| Crystal | System | Theory | Remark | Result |
|---|---|---|---|---|
| gas-phase reaction Zr(NHtBu)(OMe)3 → Zr(NH2)(OMe)3 + Me2C=CH2 | - | ωB97M(2)//PBE0-D3(BJ) | not checked against measurements | ΔH(298 K) of reaction 73.9 kJ/mol |
| the gas-phase reaction SnH3F → SnH2 + HF | - | PBE0-D3(BJ) | not checked against measurements | ΔH(298 K) of reaction 130.5 kJ/mol; ΔS_rxn at 298 K and 1 bar 138 J/(mol K) |
| the gas-phase oxidative addition IrCl(CO)3 + Si2H6 → Ir(SiH3)2Cl(CO)3 | - | ωB97M-V//ωB97X-D3(BJ) | this method missed its lab check on transition metals' reaction enthalpies | molar reaction enthalpy ΔrH at T = 298 K -110.2 kJ/mol; ΔGr at 1 bar and 100 °C -47.8 kJ/mol; ΔGr at 1 bar and 200 °C -30.4 kJ/mol; ΔGr at 1 bar and 300 °C -13.2 kJ/mol; ΔGr at 1 bar and 400 °C 4.0 kJ/mol |
| gas-phase reaction Sc(iPr)3 → ScH(iPr)2 + propene | - | PBE0-D3(BJ) | not checked against measurements | ΔH(298 K) of reaction 108.7 kJ/mol; ΔS_rxn at 298 K and 1 bar 158 J/(mol K) |
| gas-phase reaction MoOBr4 → MoBr4 + O | - | ωB97M-V//PBE0-D3(BJ) | not checked against measurements; unsure, as CCSD(T) disagrees | enthalpy change for the reaction at 298 K 414.3 kJ/mol |
| gas-phase reaction AsH2(vinyl) → AsH3 + C2H2 | - | PBE0-D3(BJ) | not checked against measurements | ΔH(298 K) of reaction 165.4 kJ/mol; ΔS_rxn at 298 K and 1 bar 129 J/(mol K) |
| gas-phase reaction RhF6 → RhF5 + F | - | PBE0-D3(BJ) | not checked against measurements | enthalpy change for the reaction at 298 K 192.4 kJ/mol; ΔS_rxn (298 K, 1 bar) 166 J/(mol K) |
| the gas-phase reaction Al(CH3CH(CH2)CH3)F2 → AlF2 + CH3CH(CH2)CH3 | - | r2SCAN-D4//PBE0-D3(BJ) | not checked against measurements | enthalpy change for the reaction at 298 K 311.7 kJ/mol |
| the gas-phase reaction Y(OEt)3 + H2O → Y(OH)(OEt)2 + EtOH | - | r2SCAN-D4//PBE0-D3(BJ) | not checked against measurements | ΔH(298 K) of reaction 6.5 kJ/mol |
| gas-phase reaction Hf(CH3)2Cp2 + Si(NH2)4 → Hf(CH3)(NH2)Cp2 + Si(CH3)(NH2)3 | second reactant: a molecular model of an amino group; surface modeled: silicon nitride | r2SCAN-D4//ωB97X-D3(BJ) | not checked against measurements | molar reaction enthalpy ΔrH at T = 298 K -37.0 kJ/mol |
| homogeneous gas reaction in which CoCl₂ oxidatively adds HCl to afford CoHCl₃ | - | PW6B95-D3(BJ)//ωB97X-D3(BJ) | the same calculation in ωB97M-V missed its lab check on transition metals' reaction enthalpies; spin-contaminated; a species has a lower, rearranged form | molar reaction enthalpy ΔrH at T = 298 K 203.9 kJ/mol |
| gas-phase ligand exchange between TiF₄ and Al(CH₃)₃ to form Ti(CH₃)F₃ and Al(CH₃)₂F | - | ωB97M-V//ωB97X-D3(BJ) | not checked against measurements | molar reaction enthalpy ΔrH at T = 298 K -16.5 kJ/mol; ΔGr at 1 bar and 100 °C -25.3 kJ/mol; ΔGr at 1 bar and 200 °C -27.9 kJ/mol; ΔGr at 1 bar and 300 °C -30.6 kJ/mol; ΔGr at 1 bar and 400 °C -33.4 kJ/mol |
| the gas-phase reaction GaH2Et → GaH + C2H6 | - | ωB97M-V//PBE0-D3(BJ) | not checked against measurements | ΔH(298 K) of reaction 37.4 kJ/mol; reaction Gibbs free energy at 298 K and 1 bar 3 kJ/mol; reaction Gibbs free energy at 500 K and 1 bar -20 kJ/mol; reaction Gibbs free energy at 700 K and 1 bar -42 kJ/mol |
| the gas-phase oxidative addition W(CO)5 + HI → WHI(CO)5 | - | r2SCAN-D4//ωB97X-D3(BJ) | the same calculation in ωB97M-V missed its lab check on transition metals' reaction enthalpies | molar reaction enthalpy ΔrH at T = 298 K -112.6 kJ/mol |
| gas-phase reaction Ba(acac)2 + H2O → Ba(OH)(acac) + Hacac | acac: acetylacetonato | PBE0-D3(BJ) | not checked against measurements | ΔH(298 K) of reaction 99.6 kJ/mol; ΔS_rxn at 298 K and 1 bar 44 J/(mol K) |
| gas-phase reaction AlH(CH₃)₂ + HI → Al(CH₃)₂I + H₂ | - | PBE0-D3(BJ)//ωB97X-D3(BJ) | - | molar reaction enthalpy ΔrH at T = 298 K -149.8 kJ/mol |
| the gas-phase reaction ZnBr2 + NH3 → ZnBr(NH2) + HBr | - | CCSD(T)//PBE0-D3(BJ) | not checked against measurements | ΔH(298 K) of reaction 114.2 kJ/mol |
| gas-phase ligand exchange between NbF₅ and SiCl₄ to form NbClF₄ and SiCl₃F | - | CCSD(T)//ωB97X-D3(BJ) | not checked against measurements | molar reaction enthalpy ΔrH at T = 298 K -28.4 kJ/mol |
| gas-phase reaction SiI3N(CH3)2 → SiI2N(CH3)2 + I | - | optB88-vdW//PBE0-D3(BJ) | - | enthalpy change for the reaction at 298 K 259.1 kJ/mol |
| gas-phase reaction Ta(nPr)Cl4 → TaHCl4 + propene | - | CCSD(T)//PBE0-D3(BJ) | not checked against measurements | ΔH(298 K) of reaction 112.3 kJ/mol |
| gas-phase reaction Ir(acac)(cod) → Ir(acac) + cod | acac: acetylacetonate, cod: 1,5-cyclooctadiene | optB88-vdW//PBE0-D3(BJ) | not checked against measurements | enthalpy change for the reaction at 298 K 456.0 kJ/mol |
| gas-phase reaction cyclo[C(CH3)(SiI3)CHCHCHCH] → cyclo[CHCHCHCHCI(CH3)] + SiI2 | - | CCSD(T)//PBE0-D3(BJ) | not checked against measurements | enthalpy change for the reaction at 298 K 270.2 kJ/mol |
| gas-phase reaction WOF2 → WF2 + O | - | r2SCAN-D4//PBE0-D3(BJ) | not checked against measurements; the program warned about an electronic state; spin-orbit coupling is treated only roughly; a ground state's spin is unsure | enthalpy change for the reaction at 298 K 780.7 kJ/mol |
| gas-phase reaction CH3CHNC(CH3)NC(CH2)CH3 → CH3CHNC(CH3)NH + CH2CCH2 | - | RPBE//PBE0-D3(BJ) | not checked against measurements | enthalpy change for the reaction at 298 K 101.1 kJ/mol |